Calculated properties

MgPtAgGa in No. 216, (110) slab, film thickness 8.9 Å by r²SCAN => calculated energy gap 0.0 eV